Simulation summary

We ran HSE06 on interstitial As in diamond cubic Si (space group Fd-3m) (charge 0, spin 1/2, about Cs symmetry, nucleus: Si with 1 As at 2.27 Å and 3 Si at 2.28 to 2.37 Å, 2.27 Å from the atom with the most spin) and found that its site spin magnetisation (Voronoi-cell integration) is 0.063 electrons, its atomic p spin population ρp (PAW sphere) is 0.025 electrons and its atomic d spin population ρd (PAW sphere) is 0.002 electrons.